First-principles data

tetragonal P4mm KNbO3(001) slab between two Ni-terminated NiAl(001) contacts held at the same potential, 16 cation planes thick, ending in NbO2 below and KO above, CsCl-type NiAl strained to fit the film, abrupt single-domain model, polarized toward the top interface, reached by spontaneous reversal from the opposite polarity, at the interface that the polarization points away from | r²SCAN+rVV10 (remark: not checked against measurements) | interfacial Nb–Al contact density (Nb in the film, Al in the electrode) 6.3 per nm² | minimum distance between Nb in the film and Al in the electrode 3.35 angstrom | average Nb–Al contact length (Nb in the film, Al in the electrode) 3.35 angstrom